Computed values

Calculations on α-Ti (11-20) (No. 194) (8.7 Å thick) with LDA (remark: doubtful) yield a density of states within about 0.2 eV of the Fermi level of 1.097 states/eV per atom. Calculations on a neutral vacancy on the Cl sublattice (3-fold site) in BaCl2 (No. 62) (calculated in a cell of 24 atoms) with PBEsol yield a mean outward shift of the defect site's first shell of neighbours of 0.028 Å and a largest shift of a host atom of 0.051 Å.